LaCu2Al3 (#191), Co_Cu defect, 1 in 18 | LDA | density of states within about 0.4 eV of the Fermi level: 0.370 states/eV per atom
Ca3Cu3P2Sb (#189) | PBEsol | calculated band gap: 0.00 eV
Mg2NiBr6 (#12) | HSE06+D3 | net magnetic moment: 0.22 μB per atom
SrPdIn (#157), Va_In× defect, 27-atom cell | MS-PBEl | density of states within about 0.4 eV of the Fermi level: 0.514 states/eV per atom
HfVAu4 (#123) | PBEsol | density of states within about 0.2 eV of the Fermi level: 0.806 states/eV per atom | spin polarisation near the Fermi level: 59.28 % | shear modulus (Hill average): 46.68 GPa | Young's modulus (Hill average): 128.3 GPa | elastic constant C11: 186.1 GPa | elastic constant C12: 174.0 GPa
Sc3Ru2Ir(10-10) surface (#164), 3.9 Å film | vdW-DF (remark: doubtful: it includes the strain energy of another functional's geometry) | surface energy: 2.04 J/m²
RbKLi2Se2 (#99), Cl_Se defect (site 2 of 2), 1 in 8 | HSE06 | calculated widest gap near the Fermi level: 2.805 eV | calculated gap between filled and empty levels: 0.000 eV
ScZr3In3, (0001)-cut slab, about 12 Å thick (on the ordered crystal's own axes), with Cd for the outermost In | PBEsol | work function: 3.99 eV
Ti5NbIr6(010) surface (#71), 10.5 Å film | HISS | work function: 4.21 eV
HfP2S6 (#43), Sn_P defect, 1 in 8 | PBEsol | substitution energy: 1.60 eV
NbW2Mo (Fm-3m), Ta substituting for Nb, 6.25% Ta | PBEsol | density of states within about 0.4 eV of the Fermi level: 0.539 states/eV per atom
MnGa2S2Se2 (#5), Pb_Ga defect (site 1 of 2), 1 in 10 | B3LYP | calculated gap between filled and empty levels: 1.301 eV | net spin moment of the cell: 24 μB | largest spin moment on one atom: 4.419 μB
CdZnO2 (#3), In_Cd defect (site 2 of 2), 1 in 6 | LDA | substitution energy: -0.68 eV
Ta3O7F (Cmmm) | HSE06 | formation energy: -3.01 eV per atom
SrCaPd4In2 (#187), In_Ca× defect, 32-atom cell, from the pure elements | r2SCAN (remark: doubtful) | formation energy: 1.07 eV
Mg2Pd(100) surface (#140), 12.6 Å film | r2SCAN | work function: 3.40 eV
CaPdO3 (P6322), neutral O vacancy, 30-atom cell | r2SCAN | largest shift of a host atom: 0.154 Å
Ca3Zn2Ga(11-20) surface (#164), 7.7 Å film | BEEF-vdW | density of states within about 0.2 eV of the Fermi level: 0.818 states/eV per atom
In6AlAs5Sb2 (#1), In_Sb× defect (next to 1 Al and 3 In), 28-atom cell | r2SCAN | mean outward shift of the defect site's first shell of neighbours: 0.002 Å | largest shift of a host atom: 0.116 Å
CoNiCu2 (P3m1), (11-20) surface, 3.7 Å film | HSE06 | calculated band gap: 0.00 eV
NiAs-type titanium(II) selenide, Zr_Ti defect, 1 in 18 | HSE06 | density of states within about 0.4 eV of the Fermi level: 0.406 states/eV per atom
Hf4ZrS5Se5 (P3m1), I substituting for Se (site 4 of 5), 1 in 15 | PBEsol (remark: doubtful) | net spin moment of the cell: 0.000 μB | largest spin moment on one atom: 0.000 μB
Ca5Pt2 (#15) | vdW-DF3-opt1 | density of states within about 0.4 eV of the Fermi level: 0.550 states/eV per atom
TbCuGe (#186) | r2SCAN | volume: 19.0 Å³ per atom